Simulation summary

hexagonal NbCu2 (No. 191), (10-10) slab, 11.0 Å thick / HISS / electronic DOS in a window of about ±0.2 eV centered on the Fermi energy: 0.382 states/eV per atom
orthorhombic ordered Hg0.4Zn0.6Se (No. 44), (100) slab, 6.2 Å thick / DFT-PBEsol / ionization potential: 5.5 eV
cubic MgTaRuIr (No. 216), (110) slab, 19.8 Å thick / DFT-r2SCAN / calculated energy gap: 0.0 eV
tetragonal Ag2CuSbS4 (No. 121), Se_S defect, 1 in every 16 substituted / DFT (LDA) (remark: doubtful: it includes the strain energy of another functional's geometry) / ΔE_sub: 0.3 eV
monoclinic Mg2AgInSe4 (No. 8), Cu_Ag defect, 1 in every 4 substituted / r2SCAN+rVV10+SOC (remark: doubtful: it includes the strain energy of another functional's geometry) / ΔE_sub: -0.1 eV
cubic TaW2Mo (No. 225), (110) slab, 9.0 Å thick / AM05 (remark: doubtful: it includes the strain energy of another functional's geometry) / specific surface energy: 3.5 J/m²
cubic TiCoNiCu (No. 216), Rh_Ni defect, 1 in every 8 substituted / DFT-r2SCAN / lattice parameter along the a axis: 5.737 Å / avg. dopant–NN distance (8 neighbors): 2.525 Å / relative change in volume per atom: 1.024 %
orthorhombic HfZr5GaSb2 (No. 38) / HISS / calculated energy gap: 0.0 eV